formula  case  theory  mixing energy relative to isostructural Hf$_{2}$SSe$_{2}$Te and Zr$_{2}$SSe$_{2}$Te sheets [meV/atom]
Hf$_{3}$S$_{2}$Se$_{4}$Te$_{2}$Zr  atomically thin sheet  PET-OMAD-S (machine-learned potential)  0.195
HfZr3S2Se4Te2  sheet  PET-OMAD-S (machine-learned potential)  0.329